Within PET-OMat-S (machine-learned potential), ScIn2GaAl2N6 (Cm, monoclinic) is found to have a transverse sound velocity vt of the polycrystalline aggregate of 3.683 km s⁻¹ and a Debye temperature from elastic constants of 518.8 K. Within Stillinger-Weber (force field), Cd2Zn2SeS3 (Fmm2) is found to have a transverse sound velocity vt of the polycrystalline aggregate of 2.713 km s⁻¹ and a Debye temperature from elastic constants of 316.5 K. HgZn3TeSe3 (Cm, monoclinic) was studied in PET-MAD-S 1.6 (machine-learned potential), where its transverse sound velocity vt of the polycrystalline aggregate equals 1.875 km s⁻¹ and its Debye temperature from elastic constants equals 211.5 K. SnPbSi3Ge5 (P1, triclinic) was studied in PET-MAD-S 1.6 (machine-learned potential), where its transverse sound velocity vt of the polycrystalline aggregate equals 2.678 km s⁻¹ and its Debye temperature from elastic constants equals 304.9 K. Within PET-OMat-S (machine-learned potential), Na12Zn2SeS7 (P3m1, trigonal) is found to have a transverse sound velocity vt of the polycrystalline aggregate of 2.366 km s⁻¹ and a Debye temperature from elastic constants of 279.6 K. Within EAM (force field), Pd5Pt3 (I4/mmm) is found to have a transverse sound velocity vt of the polycrystalline aggregate of 1.997 km s⁻¹ and a Debye temperature from elastic constants of 274.4 K. Within DFT (PBE), NaBiZr2O6 (C2/m) is found to have a transverse sound velocity vt of the polycrystalline aggregate of 2.497 km s⁻¹ and a Debye temperature from elastic constants of 318.8 K. Within SevenNet-0 (machine-learned potential), MgCd4HgSeS5 (Cm) is found to have a transverse sound velocity vt of the polycrystalline aggregate of 1.708 km s⁻¹ and a Debye temperature from elastic constants of 192.3 K. Within r2SCAN meta-GGA, V4Fe4Bi3Sb (vanadium iron bismuth antimonide) (P-43m, cubic) is found to have a transverse sound velocity vt of the polycrystalline aggregate of 2.039 km s⁻¹ and a Debye temperature from elastic constants of 268.1 K. Within PET-OMAD-S (machine-learned potential), Sn3CSi8 (Cm) is found to have a transverse sound velocity vt of the polycrystalline aggregate of 3.296 km s⁻¹ and a Debye temperature from elastic constants of 396.5 K. ZnCdAl4O8 (zinc cadmium aluminum oxide) (F-43m, cubic) was studied in MACE-MPA-0 (machine-learned potential), where its transverse sound velocity vt of the polycrystalline aggregate equals 3.970 km s⁻¹ and its Debye temperature from elastic constants equals 608.2 K. Within MACE-MPA-0 (machine-learned potential), La3Rh3Sn2Sb (lanthanum rhodium tin antimonide) (Amm2, orthorhombic) is found to have a transverse sound velocity vt of the polycrystalline aggregate of 2.040 km s⁻¹ and a Debye temperature from elastic constants of 238.4 K. Within PET-OMAD-S (machine-learned potential), Ti4Ta2NbMoC8 (Pm) is found to have a transverse sound velocity vt of the polycrystalline aggregate of 4.343 km s⁻¹ and a Debye temperature from elastic constants of 659.1 K. Within DFT (PBEsol), InGa3P2Sb2 (Cm) is found to have a transverse sound velocity vt of the polycrystalline aggregate of 2.612 km s⁻¹ and a Debye temperature from elastic constants of 294.1 K. Within SevenNet-l3i5+D3(BJ) (machine-learned potential), GaAl4AsP4 (I-4, tetragonal) is found to have a transverse sound velocity vt of the polycrystalline aggregate of 3.607 km s⁻¹ and a Debye temperature from elastic constants of 437.8 K. Within SevenNet-0+D3(BJ) (machine-learned potential), the La-Gd-Pt-Bi compound LaGd3Pt4Bi4 (P-43m, cubic) is found to have a transverse sound velocity vt of the polycrystalline aggregate of 1.461 km s⁻¹ and a Debye temperature from elastic constants of 166.5 K.